Computed values

compound, space group, system, method, remark, result
tungsten carbide, "P-6m2, no. 187", "free-standing (10-10) slab, 0.51 nm thick,, asymmetric slab of 4 atomic layers, C-terminated top surface, T = 300 K, transport along [0001]", RPBE on rescaled r2SCAN geometries, not checked against measurements; functionals differ widely on its moments, ballistic conductance per width 8.23 G₀/nm; ballistic conductance per cross-sectional area 1.25 ×10¹⁵ S/m²; ratio to the bulk's ballistic conductance per area 5.48; ratio to the bulk's conductivity (at the same constant relaxation time) 3.66; share of the ballistic conductance in the majority spin channel 45 %
the gas-phase dissociative electron attachment e⁻ + CCl2I2 → CCl2I + I⁻, -, -, ωB97M-V//ωB97X-D3(BJ), not checked against measurements, thermochemical threshold energy at 0 K -1.38 eV
silicon dioxide, "P3_121, no. 152", "low-quartz structure, stretched by the same strain along both in-plane axes of (10-10), thickness free to change", r²SCAN, "past the peak, where the crystal may have given way", strain energy (at 23% biaxial strain) 668.1 meV/atom
a free-standing (111) film of 5 cation layers cut from polar orthorhombic (Pca21) ZrO2, -, "polar axis c, with 3 H2O taken up on each face and 1 × (H⁺ taken off on the positive face and H⁺ added on the negative face) per 46 Å² cell", r2SCAN on r2SCAN+rVV10 geometries, not checked against measurements; sensitive to the arrangement of H, vacuum level at the polarization's positive face minus that at its negative face -0.43 eV